First-principles data

gas-phase dissociative attachment (e + Ge(SH) → SH + Ge⁻) / ωB97M-V//ωB97X-D3(BJ) (remark: not checked against measurements) / minimum energy thermochemically required for the reaction at 0 K 2.15 eV
the gas-phase dissociative electron attachment e⁻ + RuCl(CO)4 → Ru(CO)4⁻ + Cl / PBE0-D3(BJ)//ωB97X-D3(BJ) (remark: not checked against measurements) / minimum energy thermochemically required for the reaction at 0 K 0.91 eV
reaction GaFI$_2$(g) + e⁻ → GaI$_2$(g) + F⁻(g) / PBE0-D3(BJ)//ωB97X-D3(BJ) (remark: not checked against measurements) / minimum energy thermochemically required for the reaction at 0 K 1.64 eV
the gas-phase dissociative ionization e⁻ + IrH2Cl → IrH2 + Cl⁺ + 2 e⁻ / PBE0-D3(BJ)//ωB97X-D3(BJ) (remark: not checked against measurements) / minimum energy thermochemically required for the reaction at 0 K 16.40 eV
gas-phase dissociative ionization e⁻ + SiCl3(OSiMe3) → SiCl2(OSiMe3)⁺ + Cl + 2 e⁻ / ωB97M-V//ωB97X-D3(BJ) (remark: not checked against measurements) / minimum energy thermochemically required for the reaction at 0 K 11.76 eV
gas-phase ion-pair formation e⁻ + TiCp(NMe2)3 → Ti(NMe2)3⁺ + Cp⁻ + e⁻ / ωB97M-V//ωB97X-D3(BJ) (remark: not checked against measurements) / minimum energy thermochemically required for the reaction at 0 K 7.24 eV
gas-phase dissociative ionization e⁻ + InMe2(Me-amd) → InMe(Me-amd) + CH3⁺ + 2 e⁻, Me-amd: N,N'-dimethylacetamidinato / B2GP-PLYP-D3(BJ)//ωB97X-D3(BJ) (remark: not checked against measurements) / minimum energy thermochemically required for the reaction at 0 K 12.51 eV
gas-phase dissociative electron attachment e⁻ + GaMe2(iBu) → GaMe2 + iBu⁻ / r²SCAN-D4//ωB97X-D3(BJ) (remark: not checked against measurements) / minimum energy thermochemically required for the reaction at 0 K 2.92 eV